DFT results

zinc-blende SiGe, vacancy on the Si sublattice (V_Si), ordered alloy phase, charge state q = +1, electron spin 1/2, C_3v-like geometry by PBEsol on HSE06 geometries (remark: sensitive to the k-mesh) => total spin-up minus spin-down population of the Ge atoms 0.64 electrons, total spin-up minus spin-down population of the Si atoms 0.36 electrons